Computed values

Formula & Symmetry & Theory & Remark & Enthalpy of mixing ΔH_mix from the Fm-3m end members MgO and CdO [meV atom⁻¹] \\
\hline
ordered Mg0.25Cd0.75O & Pm-3m & PBE+D3 & doubtful: the cell and its end members may not have kept one structure & 83.91 \\